otherwise clean GaP(110), reaction SiH3* → SiH2* + H* (decomposition of an adsorbed fragment; the group's H moves to a surface Ga atom that is two bonds from its site, and its Si atom bonds to a surface P atom that is three or more bonds from its site) at two bonded surface atoms (Ga-SiH3 and P-H), 1.25 nm² cell by r2SCAN+rVV10 => H-Ga distance at the transition state (a bond that the reaction forms) 1.76 Å, Si-P distance at the transition state (a bond that the reaction forms) 2.75 Å, Si-H distance at the transition state (a bond that the reaction breaks) 1.86 Å, lower bound on the transition state's imaginary frequency 352 cm-1